## cubic MgO in Fm-3m, cubic, fully relaxed (111)[11-2] shear deformation
DFT-r2SCAN results
remark: past the first instability in r2SCAN
bond distance r_Mg–O (bond with the largest elongation, shear strain 21%): 2.256 Å
bond distance r_Mg–O (bond with the largest elongation, shear strain 24.5%): 2.290 Å
bond distance r_Mg–O (bond with the largest elongation, shear strain 28%): 2.326 Å
bond distance r_Mg–O (bond with the largest elongation, shear strain 31.5%): 2.363 Å
bond distance r_Mg–O (bond with the largest elongation, shear strain 35%): 2.402 Å
bond distance r_Mg–O (bond with the largest elongation, shear strain 38.5%): 2.443 Å